According to rev-vdW-DF2, a 2-atom W cluster on Si(100)-(2×1), with one Cl on each dimer atom (lowest form found, including any reaction with the surface) (remark: the same calculation in r2SCAN+rVV10 missed its lab check; it reacts with the surface, and a lower structure may well be missing) has a formation energy per metal atom (reference: bulk metal) of 2.29 eV and a cluster binding energy per atom with respect to atoms in vacuum (> 0 if bound) of 6.44 eV.

According to GGA-PBEsol, Au_6 on clean InP(110) (lowest-energy structure found, unreacted with the surface) (remark: the same calculation in r2SCAN+rVV10 missed its lab check; rests on an intact structure that is metastable against reacting with the surface; the flat form isn't level) has a formation energy per metal atom (reference: bulk metal) of 0.46 eV, a cluster binding energy per atom with respect to atoms in vacuum (> 0 if bound) of 3.27 eV, a reaction energy for dissociation into adsorbed fragments of 4 and 2 atoms of 0.54 eV and a reaction energy for dissociation into adsorbed fragments of 3 and 3 atoms of 0.49 eV.

According to r2SCAN+rVV10, 3-atom Pd nanocluster on bare Si-Co-Si-terminated CoSi2(111) (lowest-energy structure found, unreacted with the surface) (remark: this method missed its lab check; this method wrongly makes the bulk metal magnetic) has a formation energy per metal atom (reference: bulk metal) of -0.34 eV.

According to GGA-PBEsol, monolayer MoTe2 with an adsorbed Ta_6 cluster (lowest-energy structure found, unreacted with the surface) (remark: the same calculation in r2SCAN+rVV10 missed its lab check; the program warned about an electronic state) has a formation energy per metal atom (reference: bulk metal) of 2.71 eV, a cluster binding energy per atom with respect to atoms in vacuum (> 0 if bound) of 6.22 eV and a reaction energy for dissociation into adsorbed fragments of 4 and 2 atoms of 6.20 eV.

According to RPBE, Pd_3 on clean ZrN(100) (lowest-energy structure found, unreacted with the surface) (remark: the same calculation in r2SCAN+rVV10 missed its lab check; this method wrongly makes the bulk metal magnetic; the flat form isn't level) has a formation energy per metal atom (reference: bulk metal) of 0.42 eV.

According to r2SCAN+rVV10, Re2 on S-deficient monolayer MoS2 (freestanding, one S vacancy per 16 top S sites) (lowest-energy structure found, unreacted with the surface) (remark: this method missed its lab check; rests on an intact structure that is metastable against reacting with the surface; the flat form isn't level) has a formation energy per metal atom (reference: bulk metal) of 3.38 eV and a cluster binding energy per atom with respect to atoms in vacuum (> 0 if bound) of 4.58 eV.

At the GGA-PBEsol level, Ta_6 on clean rutile TiO2(110) (lowest-energy structure found, unreacted with the surface) (remark: the same calculation in r2SCAN+rVV10 missed its lab check; rests on an intact structure that is metastable against reacting with the surface; the program warned about an electronic state; a cluster came too near its periodic image; depends on the slab's thickness) shows a formation energy per metal atom (reference: bulk metal) of 1.52 eV, a cluster binding energy per atom with respect to atoms in vacuum (> 0 if bound) of 7.41 eV, a reaction energy for dissociation into adsorbed fragments of 4 and 2 atoms of 0.71 eV and a reaction energy for dissociation into adsorbed fragments of 3 and 3 atoms of 2.89 eV.

According to rev-vdW-DF2, a supported Ni4 cluster on the bare (10-10) facet of ZnO in the wurtzite (B4) structure (lowest-energy structure found, unreacted with the surface) (remark: the same calculation in r2SCAN+rVV10 missed its lab check; a cluster changed between flat and heaped in this method; the flat form isn't level) has a formation energy per metal atom (reference: bulk metal) of 1.55 eV and a reaction energy for dissociation into adsorbed fragments of 2 and 2 atoms of 1.01 eV.

According to r2SCAN+rVV10, Pd_6/θ-TaN(0001):NH (1 ML, on the next N sites) (lowest-energy structure found, unreacted with the surface) (remark: this method missed its lab check; a larger cell may hold a lower, longer shape; the program warned about an electronic state; the slab's magnetism may be an artefact; this method wrongly makes the bulk metal magnetic; an idealized termination) has a formation energy per metal atom (reference: bulk metal) of 1.87 eV.

At the GGA-PBEsol level, Ta_2 on unpassivated Ge(100) p(2×2) (buckled-dimer reconstruction) (lowest-energy configuration found, surface reaction allowed) (remark: the same calculation in r2SCAN+rVV10 missed its lab check; an atom lies within the surface; the lowest form lies wholly beneath the top layer; it reacts with the surface, and a lower structure may well be missing) shows a formation energy per metal atom (reference: bulk metal) of 1.05 eV.

At the rev-vdW-DF2 level, Co_4 cluster on the clean m-WO3(001) surface (lowest-energy structure found, unreacted with the surface) (remark: the same calculation in r2SCAN+rVV10 missed its lab check) shows a formation energy per metal atom (reference: bulk metal) of 1.39 eV, a cluster binding energy per atom with respect to atoms in vacuum (> 0 if bound) of 3.78 eV and a reaction energy for dissociation into adsorbed fragments of 2 and 2 atoms of 0.32 eV.